pristine amorphous HfO₂, reaction MoF6 → MoF5* + F*, 1.19 nm² slab cell, gas phase at 10 Pa | transition-state theory on rev-vdW-DF2//r²SCAN+rVV10 (remark: this method missed its lab check on sticking probabilities; a higher saddle may lie on the way; a lower, reacted state exists; an upper limit; no saddle was found; one patch of a glass that a learned potential made) | log10 of the probability of reaction per gas-surface collision at 250 °C: 0.0